Simulation summary

hydroxylated anatase TiO2(001), with 4.7 terminal OH per nm², O atom (in C6H15O3Ti; bonded to C and Ti, and to Ti of the surface) of the adsorbed product of the step O-Ti(OiPr)3* + H2O → O-Ti(OH)(OiPr)2* + iPrOH (earlier: Ti(OiPr)4 binds at O-H and loses OiPr as iPrOH), coverage 0.78 per nm²; PBEsol ΔSCF on r2SCAN+rVV10 geometries (remark: not checked against measurements; the real surface's full reconstruction is left out; the product may have lower forms); core-level O 1s binding-energy shift (relative to O bonded to C and Ti in gaseous Ti(OiPr)4) 0.15 eV